With WC, we obtain for intermetallic Ca$_2$Cu$_3$ (space group P$\bar{3}$m1, trigonal) (remark: without LO-TO splitting) a highest zone-center phonon frequency of 262 cm-1.
With MACE-MPA-0+D3(BJ) (machine-learned potential), we obtain for the lithium yttrium telluride LiYTe$_2$ (space group I4$_1$/amd, tetragonal) (remark: without LO-TO splitting) a highest zone-center phonon frequency of 167 cm-1.
Calculations on intermetallic Ti$_3$Mn$_2$Fe (space group P4/mmm, tetragonal) with r2SCAN (remark: doubtful; without LO-TO splitting) yield a highest zone-center phonon frequency of 277 cm-1.
Calculations on MoMn$_3$Ge$_2$C$_2$ (space group P3m1, trigonal) with r2SCAN (remark: without LO-TO splitting) yield a highest zone-center phonon frequency of 559 cm-1.
With r²SCAN+rVV10, we obtain for HfWSSe$_3$ (space group P3m1, trigonal) (remark: without LO-TO splitting) a highest zone-center phonon frequency of 358 cm-1.
With r2SCAN, we obtain for TiIr4Al3 (space group I4/mmm) (remark: without LO-TO splitting) a highest zone-center phonon frequency of 417 cm-1.
With PBEsol, we obtain for AlAsO4 (space group I-4) (remark: without LO-TO splitting) a highest zone-center phonon frequency of 949 cm-1.
Calculations on V4SiSe8 (space group F-43m) with PET-OMat-S (machine-learned potential) (remark: without LO-TO splitting) yield a highest zone-center phonon frequency of 357 cm-1.